First-principles data

[r²SCAN] B5O3N3 in Pmmn: bulk modulus B = 94 GPa
[r2SCAN+U] CuOs2O6 in P42/mnm: bulk modulus B = 221 GPa
[r²SCAN] Fe4Ni3PtSi16 in I4/mmm: bulk modulus B = 187 GPa
[r²SCAN] Ca5MgFe4(CO2)2(CO3)12 in P-1: bulk modulus B = 35 GPa
[r²SCAN] inverse Heusler Fe2CoGa: bulk modulus B = 172 GPa
[r²SCAN] Li3Be2(PO4)F4 in P-4: bulk modulus B = 61 GPa
[r²SCAN] Na4Cu5O10 in C2/m: bulk modulus B = 52 GPa
[r²SCAN] AcFe5P3 in Cmcm: bulk modulus B = 117 GPa
[r²SCAN] Zr5Pb3O in P6_3/mcm: bulk modulus B = 119 GPa
[r²SCAN] HgZnI2 in I-4m2: bulk modulus B = 10 GPa
[r2SCAN+U] SrNdMnRuO6 in P21: bulk modulus B = 163 GPa
[r²SCAN] Lu2Si2O7 (lutetium pyrosilicate) in C2/m: bulk modulus B = 160 GPa
[PBEsol] CsFe2P4 in I4/mmm: bulk modulus B = 99 GPa
[PBEsol] Ca6CoPd8Si3 in C2/m: bulk modulus B = 109 GPa
[r²SCAN] Ba2Sb2Te5 in P2_1/c: bulk modulus B = 19 GPa
[r²SCAN] Mn3P2 in R32: bulk modulus B = 60 GPa